Crystal; Space group; Case; Theory; Remark; Result
lead zirconate titanate 50/50; No. 160; lead-site lanthanum, site 3a, first coordination shell 9 × O, average site–O distance 2.77 Å; hybrid DFT (HSE06); "a lower state may be missing; a further charge may be stable; this method missed its lab check"; "most positive stable charge state 1 e; lowest stable net charge 0.00 e"
dissociation of adsorbed MoOI₃ into adsorbed MoOI₂ and I on Si-precovered Mo(110) (14.3 Si atoms per nm²); -; 1.12 nm² surface supercell; RPBE//rev-vdW-DF2; "this method puts whole depositions too far uphill; the surface itself rearranges"; ΔE_rxn (species adsorbed separately) 0.24 eV
gas-phase abstraction Ni(tmeda)Cl2 + H → Ni(CH3N(CH2)CH2CH2N(CH3)CH3)Cl2 + H2; -; tmeda: tetramethylethylenediamine; ωB97X-D3(BJ); spin-contaminated; "entropy of reaction at 298 K and 1 bar 16.4 J/(mol K); ΔZPE of reaction -6.6 kJ/mol"
bare ruthenium(0001); -; "reaction Ru(EtCp)(dmpd) → C14H19Ru* + H* (by C-H scission; Ru(EtCp)(dmpd) = (2,4-dimethylpentadienyl)(ethylcyclopentadienyl)ruthenium) at a full inhibitor layer of butylphosphonic acid (bound by BuPO3H2 → PC4H10O3* + ½ H2; 5.7 per nm²), less one molecule per cell,, 1.57 nm² periodic slab, gas held at 10 Pa"; transition-state theory on optB88-vdW//r2SCAN+rVV10; "not checked against measurements; a higher saddle may lie on the way; a product has no bond to the surface, and might desorb; an unconfirmed saddle; the reference layer relaxed to a lower form; with estimated vibrations"; log10(k_−1/s⁻¹) for the reverse step at 250 °C -6.7
P42/nmc-phase HfO₂ whose cation sites are 6.25% Cd and whose O sites are 3.12% vacant, the vacancies compensating the dopant; -; zero pressure, one Hf₃₀Cd₂O₆₂ SQS; DFT (LDA); "the same calculation in r2SCAN+rVV10 missed its lab check; the tetragonal cell is distorted, and is tetragonal only on average"; energy relative to the polar orthorhombic Pca2_1 phase 0.3 meV per formula unit
fourth intermediate in the aqueous cleavage of the Si-O bond of SiF3-OB(OH)3⁻ (a cluster model of borosilicate glass) by HF with H3O⁺; -; "3 further explicit waters, etchant at 1 mol/L, its parts already together, associative path; at this point: adduct"; B3LYP-D4/C-PCM; -; interatomic distance r(Si-O) for the bond to the departing group 1.977 angstrom
methylated amorphous SiO₂ with 2.8 × 10¹⁴ Si-CH₃/cm² and 1.4 × 10¹⁴ OH/cm² (SiOCH model); -; reaction AsH3 → AsH2* + H* (with the H going to the surface's O, opening one of the surface's Si-O bonds), 1.45 nm² surface unit cell; rev-vdW-DF2//r2SCAN+rVV10; "not checked against measurements; one patch of a glass that a learned potential made; the slab may have a lower form"; ΔEr for forming the adsorbed products from the non-interacting reactants 1.45 eV
gallium(III) arsenide; -; interstitial copper atom, charge +1, atom: Ga with 4 As at 2.44 to 2.50 Å and 1 Cu at 2.87 Å, 2.9 Å from the defect; DFT (r2SCAN); -; "ground-state Bader charge of Ga 0.66 e; Bader charge difference Δq of Ga (defective minus pristine crystal) -0.01 e"
In-Ga-Zn oxide (amorphous, 2:2:1 metal atomic ratio); -; O atom (bonded to 2 In and 2 Ga at 1.87 to 2.28 Å), quenched, defect-free, sample ID 8; LAK on r2SCAN geometries; "such values missed their lab check; a learned potential made the glass"; NQCC C_Q for ¹⁷O 2.49 MHz
gas-phase fragmentation of the ZrBr anion to Br⁻ and neutral Zr; -; -; ωB97M-V//ωB97X-D3(BJ); "not checked against measurements; an atom's spin-orbit lowering may be too small"; 0 K dissociation energy 1.86 eV
intermediate formed when TaF₅ undergoes gas-phase ligand exchange with BH₃ to yield TaHF₄ and BH₂F; -; singlet, both breaking and forming bonds present; r2SCAN-D4//ωB97X-D3(BJ); not checked against measurements; enthalpy change from the free reactants at 298 K -63.3 kJ/mol
Si(110), with one H on each top Si atom; -; etch step (*Si)(*SiH)2Si(OH) + H2O(g) + H2O(g) → (*SiH)2Si(OH)2 + *SiH + H2O(g) (H2O breaking the Si-Si back bond, with a second H2O as the proton's relay), 1.25 nm² cell; RPBE//r2SCAN+rVV10; not checked against measurements; "energy change on co-adsorbing the two unreacted molecules (negative means bound) -0.26 eV; energy of the separated products relative to the separated reactants -0.16 eV; E(adsorbed products) − E(separated reactants) -0.33 eV; desorption energy E_des of the volatile product 0.18 eV"
rock-salt MgO supercell with 4 of its 16 Mg atoms replaced by Be; -; single quasirandom supercell, space group P1, (001) film with in-plane lattice fixed to that of VN; DFT-PBEsol; not checked against measurements; "wavenumber of the lowest-lying optic mode at the Brillouin-zone centre (32-atom cell, no LO–TO splitting) 165 1/cm; highest zone-centre optical phonon frequency in the 32-atom cell without LO-TO splitting 971 1/cm"
restructured a-Al₂O₃ with F after adsorption of 3.6 HF molecules per nm²; -; surface unit cell of 1.11 nm²; r2SCAN+rVV10; "a rebuilt layer, which a real surface needn't reach; one patch of a glass that a learned potential made"; "VBM of the upper half of the slab vs. vacuum -8.38 eV; local LUMO energy in the slab's upper half (vacuum level as zero) -2.93 eV"
o-hafnium dioxide; No. 29; oxygen-site nitrogen next to hafnium-site aluminum, most stable geometry for each charge state; hybrid DFT (HSE06); not checked against measurements; "ΔV_rel (q = +1, EF = EV) 1.5 Å^3; Ω_rel for q = +1 with EF at the conduction-band minimum 2.9 Å^3"
h-BN-like AlN with 8.33% Nd substitution on the cation sublattice, layers constrained to be planar; -; zero pressure, one Al₄₄Nd₄N₄₈ SQS; r2SCAN+rVV10; -; "volume per cation 21.04 Å^3; lattice parameter ratio c/a 1.282"